Simulation summary

- Ru (0001), bare, H2O adsorbed on a full inhibitor layer of butylphosphonic acid (bound by BuPO3H2 → PC4H10O3* + ½ H2; 5.7 per nm²), 1.57 nm² periodic slab model: transition-state theory on rev-vdW-DF2//r2SCAN+rVV10 (remark: r2SCAN+rVV10 missed its lab check on layers' densities and losses; includes a rearrangement of the surface) Arrhenius E$_{des}$ for intact molecular desorption at 250 °C 0.53 eV, log10 of the first-order rate constant for molecular desorption in s⁻¹ at 150 °C 11.3, log10 of the first-order rate constant for molecular desorption in s⁻¹ at 250 °C 12.6
- amorphous Si$_3$N$_4$ film surface with NH$_2$ and NH site densities of 4.3 and 4.3 nm⁻², respectively, MoO2Cl2 adsorbed on a full inhibitor layer of acetylacetone (enol) (bound by Hacac + NH2* → C5H7O2* + NH3; 3.4 per nm²), less one molecule per cell,, 1.16 nm² periodic slab model: transition-state theory on optB88-vdW//r2SCAN+rVV10 (remark: not checked against measurements; one patch of a glass that a learned potential made; the slab has a lower form; with estimated vibrations) Arrhenius E$_{des}$ for intact molecular desorption at 400 °C 1.05 eV, log10 of the first-order rate constant for molecular desorption in s⁻¹ at 250 °C 8.3, log10 of the first-order rate constant for molecular desorption in s⁻¹ at 400 °C 10.6, log10 of the first-order rate constant for molecular desorption in s⁻¹ at 550 °C 12.0
- a-Al$_2$O$_3$ with an OH site density of 7.2 sites/nm², tricarbonyl(cycloheptatriene)molybdenum adsorbed on a full inhibitor layer of (dimethylamino)trimethylsilane (bound by SiMe3(NMe2) + H* → SiC3H9* + C2H7N; 2.7 per nm²), less one molecule per cell,, 1.11 nm² periodic slab model: transition-state theory on ωB97M-V//r2SCAN+rVV10 (remark: not checked against measurements; one patch of a glass that a learned potential made; the slab has a lower form; with estimated vibrations) Arrhenius E$_{des}$ for intact molecular desorption at 250 °C 1.05 eV, log10 of the first-order rate constant for molecular desorption in s⁻¹ at 150 °C 7.4, log10 of the first-order rate constant for molecular desorption in s⁻¹ at 250 °C 9.8, log10 of the first-order rate constant for molecular desorption in s⁻¹ at 350 °C 11.4
- Mo (110), bare, MoCl5 adsorbed on a full inhibitor layer of 1,3-dimethylimidazol-2-ylidene (bound by IMe → C5H7N2* + ½ H2; 2.6 per nm²), less one molecule per cell,, 1.54 nm² periodic slab model: transition-state theory on optB88-vdW//r2SCAN+rVV10 (remark: not checked against measurements; with estimated vibrations) Arrhenius E$_{des}$ for intact molecular desorption at 400 °C 5.01 eV, log10 of the first-order rate constant for molecular desorption in s⁻¹ at 250 °C -30.3, log10 of the first-order rate constant for molecular desorption in s⁻¹ at 400 °C -19.5, log10 of the first-order rate constant for molecular desorption in s⁻¹ at 550 °C -12.7